Computed values

Crystal & Space group & Method & Remark & Result \\
\hline
CaGa2Te4 & Cccm & DFT-r2SCAN & - & harmonic mean of the directional hole effective masses 0.458 mₑ; largest normal-mode wavenumber at the simulation cell's Brillouin-zone center 239.5 cm-1 \\
AlPSe$_{3}$Te & P1, no. 1 & r²SCAN+D3(BJ) & - & harmonic mean of the directional hole effective masses 0.680 mₑ \\
CsKSbH & P3m1 & BEEF-vdW & doubtful & harmonic mean of the directional hole effective masses 2.654 mₑ \\
Mg$_{4}$O$_{6}$SnZn & P$\bar{3}$m1, no. 164 & DFT-PBEsol & - & harmonic mean of the directional hole effective masses 1.463 mₑ; VRH shear modulus G 70.25 GPa; modulus of elasticity (Hill average) 182.3 GPa; elastic stiffness constant C$_{11}$ 260.2 GPa; elastic stiffness constant C$_{12}$ 94.20 GPa \\
Ag$_{2}$H$_{3}$Rb & Immm, no. 71 & LMBJ & - & harmonic mean of the directional hole effective masses 0.697 mₑ \\
BiLiSSe & R3m, no. 160 & SCAN+rVV10 & - & harmonic mean of the directional hole effective masses 0.835 mₑ \\
CsH$_{2}$I & Pmmn, no. 59 & rVV10 & doubtful & harmonic mean of the directional hole effective masses 1.489 mₑ \\
LuO$_{6}$Sc$_{3}$ & R3, no. 146 & DFT-PBEsol & doubtful & harmonic mean of the directional hole effective masses 1.908 mₑ \\
Al$_{5}$Ga$_{2}$P$_{7}$ & Imm2, no. 44 & DFT-PBEsol & - & harmonic mean of the directional hole effective masses 0.364 mₑ; VRH shear modulus G 47.56 GPa; modulus of elasticity (Hill average) 120.6 GPa; Poisson's ratio ν$_{H}$ in the Hill approximation 0.267; hardness (Vickers, empirical estimate) 7.182 GPa; v$_{L}$ (polycrystal) 7.237 km/s \\
AuBr$_{5}$Li$_{4}$ & R3m, no. 160 & DFT-r2SCAN & - & harmonic mean of the directional hole effective masses 1.454 mₑ \\
MgZn2Se3 & Cm & WC & - & harmonic mean of the directional hole effective masses 0.321 mₑ; alloy formation enthalpy from the R3m parent compounds MgSe and ZnSe 8.852 meV atom⁻¹ \\
Sr4PoS3 & Pm-3m & DFT-r2SCAN & - & harmonic mean of the directional hole effective masses 0.417 mₑ; largest normal-mode wavenumber at the simulation cell's Brillouin-zone center 188.2 cm-1; alloy formation enthalpy from the Fm$\bar{3}$m parent compounds SrPo and SrS 127.2 meV atom⁻¹ \\